formula; space group; theory; net magnetic moment [μB per atom]
Ag2Se2SnTe; No. 36; r2SCAN+rVV10; 0.00
MoO7P2; No. 5; r2SCAN+U; 0.00